Computed values

| Compound | System | Theory | Remark | Conduction band offset (CBM of Al0.5Ga0.5N less that of GaN) [eV] |
|---|---|---|---|---|
| coherent Al0.5Ga0.5N/GaN(0001) heterostructure with no strain relaxation in Al0.5Ga0.5N | interface 2, the N face, (000-1), of GaN against Al0.5Ga0.5N | TASK | the alloy is an ordered stand-in; not checked against measurements | 0.71 |